Computed values

K₂V₄O₁₁ [#5] by r2SCAN -> calculated electronic band gap 2.01 eV
HfAuAl [F-43m] by r2SCANh -> calculated electronic band gap 1.17 eV
Sr₂CePtO₆ [#12] by HSE06 -> calculated electronic band gap 3.18 eV
Cs2Li2GeO4 [P-1] by PBE -> calculated electronic band gap 3.50 eV
CsTlAg₂Se₂ [#11] by HSE06 -> calculated electronic band gap 1.70 eV
CaCuN [#131] by r2SCAN -> calculated electronic band gap 0.49 eV
aluminum oxychloride (AlOCl) [#59] by evGW0 -> calculated electronic band gap 9.20 eV
Ba₃Fe₂O₇ [#63] by HSE06 -> calculated electronic band gap 0.90 eV